Simulation summary

At the B3PW91 level, substitutional phosphorus on the sulfur site (site 3 of 4) in Cd4S4Se3Zn3 (space group R3m, #160) (site fraction 1/12) shows a calculated gap between the highest occupied and lowest unoccupied levels of 0.000 eV. At the r2SCAN meta-GGA level, a neutral Ga-on-As antisite (site 2 of 4) in In3Ga2PAs4 (space group Cm) (30-atom cell) shows a calculated gap between the highest occupied and lowest unoccupied levels of 0.000 eV. According to DFT (PBEsol), the (10-11) facet of Al6Cu7 (space group R-3m, #166) (12.4 Å slab) has a specific surface energy of 1.38 J/m^2. According to PET-OMat-S (machine-learned potential), substitutional zirconium on the cobalt site (site 1 of 2) in C14 Co2Ta (space group P63/mmc, #194) (site fraction 1/24) has a substitution energy E_sub of 0.90 eV. At the HSE12s level, the (001) surface of TaVSi (space group Pnma) (15.7 Å film) (remark: doubtful: it includes the strain energy of another functional's geometry) shows a specific surface energy of 3.25 J/m^2. At the MACE-MPA-0 (machine-learned potential) level, a neutral carbon interstitial in Fe4ScTa (space group F-43m, #216) (24-atom supercell, referenced to the pure elements) shows a defect formation enthalpy ΔHf of 0.93 eV. At the r2SCAN meta-GGA level, a neutral platinum interstitial in Ca2Pt4Sn3Zn (space group P-4m2, #115) (supercell of 30 atoms) shows a max. displacement of host atoms of 1.289 Å. At the HSE06 hybrid DFT level, Ni2RhSc3 (space group P4/mmm, #123) shows a calculated VBM–CBM gap of 0.00 eV. At the PET-OMat-S (machine-learned potential) level, substitutional sulfur on the arsenic site (site 1 of 2) in AsCaSe3 (space group P1, #1) (site fraction 1/6) shows a substitution energy E_sub of 0.98 eV. According to HSE06 hybrid DFT, the (0 1 0) facet of Au3GeSb (space group P-1, #2) (18.7 Å slab) (remark: doubtful) has an electronic DOS in a window of about ±0.2 eV centered on the Fermi energy of 0.315 states/eV per atom. At the PET-OMAD-S+D3(BJ) (machine-learned potential) level, Al4AsPSb2 (space group P3m1, #156) shows a volume per atom of 24.4 Å³/atom. At the DFT (PBEsol) level, a neutral uranium vacancy defect in GaPdU (space group P31m, #157) (supercell of 27 atoms) shows an electronic DOS in a window of about ±0.4 eV centered on the Fermi energy of 1.802 states/eV per atom, a spin polarisation in the vicinity of the Fermi level of 61.78 %, a net μ_spin per cell of 16.4 Bohr magnetons and a highest spin moment of any atom of 1.838 Bohr magnetons. At the PET-OMat-S (machine-learned potential) level, TaV2Ru (space group F-43m) shows a lowest ω_opt(Γ) (< 0 if imaginary) of 195.4 cm^-1. According to SCAN+rVV10, Pt2Sn3 (space group P63/mmc, #194) has an electronic DOS in a window of about ±0.4 eV centered on the Fermi energy of 0.304 states/eV per atom. According to SevenNet-0 (machine-learned potential), La2PtSi2 (space group C2/m, #12) has a lowest ω_opt(Γ) (< 0 if imaginary) of 44.97 cm^-1. According to r2SCAN+D3(BJ)-ATM, a neutral F interstitial in CdZn5SeTe5 (space group P3m1) (36-atom cell, from the pure elements) has a defect formation enthalpy ΔHf of -2.07 eV. According to optB88-vdW, the (1 1 0) facet of CoHfMnNb (space group F-43m, #216) (8.7 Å slab) (remark: doubtful: it includes the strain energy of another functional's geometry) has a specific surface energy of 2.56 J/m^2. At the WC level, Ru substituting for In (11-fold site) in Ni2In3 (space group P-3m1) (1 in 18) (remark: doubtful: it includes the strain energy of another functional's geometry) shows a substitution energy E_sub of 1.63 eV. According to HSE12, Sc3Sn2Zr3 (space group Fmmm, #69) has a calculated VBM–CBM gap of 0.00 eV. According to r2SCAN meta-GGA, substitutional vanadium on the zirconium site in Cu4NiZr (space group F-43m, #216) (25% V doping) has an electronic DOS in a window of about ±0.4 eV centered on the Fermi energy of 0.521 states/eV per atom. According to PET-OMat-S (machine-learned potential), a neutral lanthanum vacancy defect in CaLaSe2 (space group P4/mmm, #123) (32-atom supercell, referenced to the pure elements) has a defect formation enthalpy ΔHf of 1.75 eV. According to r2SCAN meta-GGA, the (100) surface of Zr3SnN (space group Cmcm) (5.1 Å film) has a specific surface energy of 1.93 J/m^2. At the optB88-vdW level, substitutional boron on the selenium site (3-fold site) in LaRh6Se8 (space group R-3, #148) (site fraction 1/16) shows an electronic DOS in a window of about ±0.4 eV centered on the Fermi energy of 0.497 states/eV per atom. At the HSE06 hybrid DFT level, the (010) surface of LiMgInO3 (space group Imm2) (8.6 Å film) shows a calculated direct band gap of 3.749 eV. At the DFT (PBEsol) level, AgNi2GaF8 (space group Cmmm) shows a highest spin moment of any atom of 1.642 Bohr magnetons. According to r2SCAN+SOC, AuGa2La (space group Cmcm, #63) has an electronic DOS in a window of about ±0.4 eV centered on the Fermi energy of 0.320 states/eV per atom. According to r2SCAN meta-GGA, neutral antisite aluminum on the hafnium sublattice (6-fold site) in Al2C5Hf2Si2 (space group R3m, #160) (44-atom supercell, referenced to the pure elements) has a defect formation enthalpy ΔHf of 2.93 eV. At the DFT (PBEsol) level, Ni4Sc2Si4Zr (space group Immm, #71) shows an electronic DOS in a window of about ±0.4 eV centered on the Fermi energy of 0.515 states/eV per atom. According to BEEF-vdW, the (1 1 0) facet of AgCl3Mg (space group P21/m, #11) (13.1 Å slab) has an ionization energy of 7.03 eV. According to r2SCAN meta-GGA, substitutional lanthanum on the strontium site (9-fold site) in Ag2InSr5 (space group Fmmm, #69) (site fraction 1/20) has a substitution energy E_sub of 0.33 eV. According to r2SCAN meta-GGA, substitutional boron on the germanium site (4-fold site) in Ge4NiPt3Ti4 (space group P-4m2, #115) (25% B doping) has a lattice constant a of 4.079 Å, a c lattice constant of 11.70 Å, an average bond length at the dopant site (4 nearest neighbors) of 2.463 Å and a change in cell volume per atom of -3.923 %. According to HSE03, the (1 0 0) facet of MgSe3Zn2 (space group I-4m2, #119) (6.1 Å slab) has an E_vac − E_CBM of 3.39 eV.